Computed values

| Formula | Case | Functional | Remark | Initial-state In 1s core-level shift (CLS) from the mean In binding energy in the defect-free film [eV] | In 1s binding energy shift without final-state effects, relative to the same atom in the absence of the defect [eV] |
|---|---|---|---|---|---|
| non-crystalline InGaZnO4 | In atom (bonded to 6 O; 3.86 Å from the defect) at an O vacancy holding two H (charge 0; as two H on metals; the missing O was bonded to 2 Ga and 1 Zn; nearest metals Ga at 1.7 Å, Ga at 1.9 Å, Zn at 2.0 Å, Zn at 3.8 Å and In at 3.9 Å) | r2SCAN | not checked against measurements; a learned potential made the glass; with the core hole its sign may differ | -0.17 | 0.01 |